| compound | symmetry | method | result |
|---|---|---|---|
| Ba3CuPtO6 | #15 | DFT (r2SCAN) | conduction-band density-of-states effective mass 11 m_0; effective conduction band density of states (300 K) 9.5e+20 cm⁻³; E(next same-spin CB) − E(lowest CB) 1.27 eV; m_h* 4.1 m_0; valence band DOS mass 8.6 m_0; 300 K effective density of valence-band states N_V 6.4e+20 cm⁻³ |
| Y2O2(CN2) (yttrium oxycyanamide) | #194 | DFT (r2SCAN) | m_n* parallel to the (001) plane 0.66 m_0; electron effective mass m_e* along the c direction 1.6 m_0 |
| Cs6ICl5 | #12 | r2SCAN+rVV10 | enthalpy of formation -2.20 eV atom⁻¹ |
| LiTl3Co2Cl8 | #164 | r2SCAN+U+rVV10 | minimum Co–Cl interatomic distance 2.23 Å; minimum Li–Cl interatomic distance 2.53 Å; minimum Tl–Cl interatomic distance 2.96 Å |